Calculated properties

Compound & Space group & System & Theory & Remark & Result \\
\hline
reaction Ru(hfac)2(CO)2* + O* → Ru(hfac)(CO)2* + CF3C(O)2CHC(CF3)O* on Ru(0001) & - & hfac: hexafluoroacetylacetonate & rev-vdW-DF2 & this method missed its lab check; only an estimate, as no saddle converged & reaction barrier referenced to the separately adsorbed reactants 1.89 eV \\
AlH2F on Al-terminated γ-TiAl(110) & - & - & optB88-vdW//rev-vdW-DF2 & the same calculation in rev-vdW-DF2 missed its lab check on binding energies; a bond is so stretched that an adsorbate may be little more than its pieces & G_ads (harmonic), 10 Pa, 200 °C -0.63 eV; G_ads (harmonic), 10 Pa, 300 °C -0.38 eV; G_ads (harmonic), 10 Pa, 400 °C -0.13 eV \\
amorphous In-Ga-Zn-O (In:Ga:Zn = 3:2:1) & - & In atom (bonded to 6 O at 2.10 to 2.45 Å), defect-free, quenched sample 2 & r2SCAN with semicore states & such values missed their lab check, which had only other elements; a learned potential made the glass & ¹¹⁵In quadrupolar coupling constant C_Q -259 MHz \\
InGaZnO4 in the amorphous phase & - & Ga atom (bonded to 4 O at 1.81 to 1.93 Å), defect-free, quenched sample 3 & r2SCAN with semicore states & such values missed their lab check; a learned potential made the glass & ⁷¹Ga quadrupole coupling C_Q (eQV_zz/h) 32.6 MHz \\
cubic C & Fd-3m & (111) coherent twin boundary, repeated every 35 Å & TASK on r2SCAN geometries & not checked against measurements; a shift away from the gap comes only from the repetition & calculated BGN -0.034 eV; valence band edge shift with respect to the perfect crystal 0.020 eV; ΔEc relative to the perfect crystal (positive = higher in energy) 0.054 eV \\
CH2C* → CHC* + H* on the Si-terminated tetragonal MoSi2(112) surface & - & - & harmonic transition-state theory on optB88-vdW//rev-vdW-DF2 & the same calculation in rev-vdW-DF2 missed its lab check on barriers & 300 °C reverse rate constant per site at unit coverages, log10(k/s⁻¹) -0.7 \\
a-Ta2O5 with a surface OH coverage of 4.7 per nm² & - & reaction O-H* + MoO2(acac)2 → O-MoO(OH)(acac)2* (MoO2(acac)2 = bis(acetylacetonato)dioxomolybdenum), 1.27 nm² cell & r2SCAN+rVV10 & one patch of a glass that a learned potential made; the slab has a lower form & dTS(H–O) of the bond formed in the reaction 1.19 Å; dTS(Mo–O) of the bond formed in the reaction 2.15 Å; dTS(O–H) of the bond cleaved in the reaction 1.20 Å; lower bound on the imaginary frequency of the transition state 428 cm^-1 \\
cubic NiAl & Pm-3m & sulfur dopant on a nickel site & DFT-r2SCAN & - & point-defect relaxation volume from a 216-site supercell calculation 7.2 Å3; d_min(defect–Al) 2.55 Å; Bader charge of the S defect atom -1.77 e \\
amorphous In-Ga-Zn oxide (In:Ga:Zn = 10:1:1) & - & O atom (bonded to 2 In and 1 Ga; 1.62 Å from the defect) at interstitial H (charge +1; as a hydroxyl; nearest metals Zn at 2.4 Å, In at 2.6 Å, Ga at 2.6 Å, In at 2.7 Å and In at 2.8 Å) & DFT-r2SCAN & such values missed their lab check; a learned potential made the glass & nuclear quadrupole coupling constant C_Q of ¹⁷O 3.67 MHz; EFG asymmetry parameter η 0.54 \\
gas-phase reaction Ru(cyclo[CHCHCHCHN])(EtCp) + Si(NH2)4 → Ru(NHSi(NH2)3)(EtCp) + cyclo[CHCHCHCHNH] & - & second reactant: a molecular model of an amino group; surface modeled: silicon nitride & ωB97M-V//ωB97X-D3(BJ) & another of the model's groups binds in the highest saddle, which may lie too low & κ_Eckart (highest TS, 100 °C) 1; κ_Eckart (highest TS, 200 °C) 1; κ_Eckart (highest TS, 300 °C) 1; κ_Eckart (highest TS, 400 °C) 1 \\
amorphous In-Ga-Zn oxide (In:Ga:Zn = 3:1:2) & - & O atom (bonded to 4 In at 2.11 to 2.28 Å), defect-free, quenched sample 5 & DFT-r2SCAN & such values missed their lab check; a learned potential made the glass & nuclear quadrupole coupling constant C_Q of ¹⁷O -0.63 MHz; EFG asymmetry parameter η 0.78 \\
one Ge atom replacing one Si atom 0.5 Å under the Si-terminated (112) face of WSi2 in its tetragonal form & - & - & rev-vdW-DF2 & this method missed its lab check on pure metals & energy to replace one silicon atom with germanium using the elemental solids as reservoirs 0.05 eV; segregation energy relative to the equivalent site 4.4 Å below the surface (negative if this site is favored) -0.61 eV \\
anatase modification of TiO2 & - & (101) film at +0.5% biaxial strain, space group C2/m, the ideal anatase cell's axes, single domain at 0 K and fixed strain & DFT-PBEsol & the same calculation in r2SCAN+rVV10 missed its lab check & large-signal εr (E ⊥ film plane, ±1 MV/cm) 55.6; out-of-plane induced polarization at 1 MV/cm 4.83 μC/cm2; ESD (1 MV/cm, field normal to film) 2.40 J/cm³ \\
initially bare TiN(100), then modified (N replaced by 2 O: 1.4 per nm²) & - & recoil ejection of O from the surface, kick along the outward normal to the O atom, which has 1 O-Ti bond to the surface and is outermost, 0.71 nm² cell at 0 K, one trajectory after a recoil of 8.362 eV & r2SCAN molecular dynamics & - & rise in potential energy 5.7 fs into the simulation 2.59 eV; rise in potential energy 13.02 fs into the simulation 4.81 eV; rise in potential energy 20.68 fs into the simulation 5.84 eV; rise in potential energy 32.07 fs into the simulation 6.70 eV; rise in potential energy 46.01 fs into the simulation 7.16 eV; rise in potential energy 59.14 fs into the simulation 7.29 eV \\
Ru_1 on Pd(111) & - & - & transition-state theory on PBEsol & the same calculation in r2SCAN+rVV10 missed its lab check on barriers & jump rate per path along the easiest diffusion direction at 25 °C 5.4e+10 s⁻¹; jump rate per path along the easiest diffusion direction at 100 °C 1.2e+11 s⁻¹ \\
bare (111)-oriented copper surface & - & Cl atom (bonded to B) of intact adsorbed BCl2, coverage 1.14 per nm² & r2SCAN on r2SCAN+rVV10 geometries & - & Q_Bader of Cl (ground state) -0.69 e; Bader charge of Cl with the core hole (hole charge included) -0.08 e; ΔN_Bader of the adsorbate (core-hole state minus ground state, overestimates charge transfer) 0.66 \\
isolated neutral I–Xe atom pair & - & lowest electronic state found, the interaction energy over the bare nuclei's repulsion & scalar-relativistic r2SCAN & not checked against measurements & screening function of the repulsive pair potential at 0.35 Å 0.0867; screening function of the repulsive pair potential at 0.4 Å 0.0694; screening function of the repulsive pair potential at 0.45 Å 0.0560; screening function of the repulsive pair potential at 0.5 Å 0.0459; screening function of the repulsive pair potential at 0.6 Å 0.0306; screening function of the repulsive pair potential at 0.7 Å 0.0215 \\
TiSi2 & Fddd & randomly placed Ti vacancies, 2.9 per 100 lattice sites, or 9% of the Ti sites & DFT-PBEsol & - & r.m.s. atomic displacement √⟨u²⟩ relative to the lattice sites 0.06 Å; largest principal strain against the perfect crystal at equal volume (in any cell, uncertain by up to 2 points) 0.3 % \\
isolated neutral Ca–Ba atom pair & - & lowest electronic state found, head-on collision, by centre-of-mass energy & scalar-relativistic r2SCAN & not checked against measurements & classical turning point at 1 eV 2.505 Å; classical turning point at 3 eV 2.209 Å; classical turning point at 10 eV 1.861 Å; classical turning point at 30 eV 1.526 Å; classical turning point at 100 eV 1.167 Å; classical turning point at 300 eV 0.876 Å \\
threefold-coordinated Si atom with one dangling bond and three Si neighbours, near the interface between HfO2 and Si(001) & - & 0.6 Å into the Si from interface 1, the upper (001) face of Si against HfO2, total charge 0, reaction: Si-H → bare Si + H in a nearby bond & HISS + transition-state theory with a kT/h prefactor & one path at one site in one model; the products have a lower arrangement; the same calculation in HSE06 missed its lab check & log10 of the ZPE-corrected reverse rate constant in s⁻¹ at 125 °C 4.8; log10 of the ZPE-corrected reverse rate constant in s⁻¹ at 400 °C 8.4 \\
monoclinic HfO2 & P21/c & interstitial B, charge -2, spin 1/2, about C1 symmetry, nucleus: O with 3 Hf at 2.02 to 2.13 Å, 2.68 Å from the atom with the most spin & PBEsol on HSE06 geometries & this charge is never the stable one & ¹⁷O isotropic hyperfine coupling constant -10.7 MHz; ¹⁷O axial hyperfine parameter b with A∥ = a + 2b -4.38 MHz; quadrupolar coupling constant χ of oxygen-17 0.67 MHz; site spin magnetisation (Voronoi-cell integration) 0.033 electrons \\
the gas-phase reaction SnCl2(NMe2)2 → SnCl(NMe2)2 + Cl & - & - & a collision-limit estimate on r2SCAN-D4//PBE0-D3(BJ) & not checked against measurements & log10 k∞ (s⁻¹), upper bound, 200 °C -18.7; log10 k∞ (s⁻¹), upper bound, 300 °C -12.3; log10 k∞ (s⁻¹), upper bound, 400 °C -7.8 \\
Si & - & interstitial germanium (Ge_i) diffusion, path: the lowest for long-range travel, charge 0 & DFT-PBEsol & a rival form or path lies close; the same calculation in r2SCAN missed its lab check & lowest principal value of the migration dipole tensor, P_saddle − ⟨P_ground⟩ with the ground state averaged over its orientations (positive when it dilates the lattice) -5.2 eV; intermediate principal component of the activation elastic dipole, saddle point minus orientation-averaged ground state (positive if it expands the crystal) 0.0 eV; maximum eigenvalue of the elastic dipole difference P_saddle − ⟨Pgs⟩, with ⟨ ⟩ the average over orientations (positive = expansive) 7.6 eV \\
interstitial O2 molecule in a-InGaO with In:Ga = 1:1 & - & at a site beside a void where it rests at charge 0 as a triplet O2 molecule, with O bonded to In at 2.43 Å, and O bonded to In at 2.42 Å, Fermi level at the conduction band minimum, against O2 gas & DFT-HSE06 & a learned potential made the glass; not checked against measurements, and a related check on crystals missed; without dispersion; one site in one model & formation energy at charge 0 1.89 eV; formation energy at charge -1 0.97 eV; formation energy at charge -2 0.81 eV \\
the reaction CH2NH* → CHNH* + H* on Si-terminated MnP-type RhSi(011) (axes b < a < c) & - & - & r2SCAN+rVV10//rev-vdW-DF2 & not checked against measurements & reaction energy with each species adsorbed separately 0.06 eV \\
wurtzite Al0.75Sc0.25N alloyed with La at 8.33% of the cation sites & - & stress-free, one quasi-random Al32Sc12La4N48 cell & DFT (LDA) & not checked against measurements & lattice parameter a 3.272 Å; lattice constant c 5.027 Å \\
Mo (110), bare & - & reaction hexyne → C6H9* + H* (by C-H scission; hexyne = 3-hexyne), 1.12 nm² cell & RPBE//r2SCAN+rVV10 & not checked against measurements & energy of the adsorbed products relative to the separated reactants, with surface annealing -2.57 eV \\
O vacancy in a stack of orthorhombic Hf0.5Zr0.5O2 between W(001) electrodes & - & 6.8 Å from the electrode's outer plane at interface 1, in the orthorhombic Hf0.5Zr0.5O2, at a site bonded to 2 Hf + 1 Zr, 7.5×10¹³ per cm² & DFT-HSE06 & one site in one model; another charge is nearly as low & charge state adopted at the electrode's Fermi energy 0.00 e; electrons donated by the defect to the electrode (Bader) -0.01; distance between the closest Hf and Zr atoms across the vacancy 3.52 Å \\
AlN(0001) with three NH2 and one NH3 per four surface Al atoms & - & MoCl5 adsorbed, 1.00 nm² cell & optB88-vdW//r2SCAN+rVV10 & not checked against measurements; includes a surface proton's move; the polar slab has an unscreened field & molecular ΔE_ads (negative for binding) -1.27 eV \\
regular hafnium-oxygen bond near the interface of amorphous HfO2 on amorphous In2O3 & - & 2.0 Å into the amorphous HfO2 from interface 1, total charge 0, reaction: among the atoms of Hf-O + HF, a step that breaks In-O, In-O, In-O, In-O, In-O, Hf-O, Hf-O, Hf-F, Hf-O, Hf-O and Hf-F and forms In-O, In-O, In-O, In-O, Hf-O, Hf-O, Hf-F, Hf-F, Hf-O and Hf-O & RPBE & one path at one site in one model; a more direct path may be much lower; may include a change elsewhere in the stack; not checked against measurements & saddle-point energy relative to the neutral site and HF at infinite separation 1.53 eV \\
amorphous In-Zn oxide (In:Zn = 1:1) & - & Zn atom (bonded to 4 O; 3.93 Å from the defect) at interstitial H (charge -1; as a hydroxyl; nearest metals Zn at 2.5 Å, In at 2.6 Å, In at 2.7 Å, Zn at 2.8 Å and In at 2.8 Å) & DFT-r2SCAN & such values missed their lab check; a learned potential made the glass; it may ionize in a larger cell; metals trap two of the electrons, and in HSE06 such forms are almost never as stable as charge +1; includes a lasting rearrangement of the glass & ⁶⁷Zn quadrupolar coupling constant C_Q 23.6 MHz; EFG asymmetry parameter η 0.40 \\
non-crystalline Al2O3 carrying 7.2 fluorine atoms per nm² of surface & - & Si atom (bonded to 3 H and N; one of 3 alike) of intact adsorbed trisilylamine, coverage 0.90 per nm² & PBEsol ΔSCF on r2SCAN+rVV10 geometries & not checked against measurements; one small patch, and a learned potential made the glass; the surface is metastable, as it has a lower form & Si 2p3/2 core-electron binding energy shift (ΔCEBE) relative to Si attached to 3 H and N in an isolated SiH3(NSi2H6) molecule 0.67 eV \\